First-principles data

According to HSE, ordered Sc₀.₇₅In₀.₂₅N (Cmmm, orthorhombic) (+1.5% biaxial strain in the (001) plane) has a computed bandgap of 1.8 eV.